With AM05, we obtain for ZrPd2In [P4/mmm] a calculated band-gap energy of 0.00 eV. In the lab, ZrPd2In (Heusler, Fm-3m) shows a band gap of 0 eV (a metal, no gap). With r2SCAN, we obtain for Mn2Ti3GaS8 [R-3m] (remark: not the ground state) a net spin moment of 0.89 μ_B/atom.